Calculated properties

Al2BP3 in Imm2
functional: DFT-PBEsol
volume: 17.1 Å³/atom

Cs2IrKO6 in Fm-3m, #225
functional: MACE-MPA-0+D3(BJ) (machine-learned potential)
bulk modulus: 46 GPa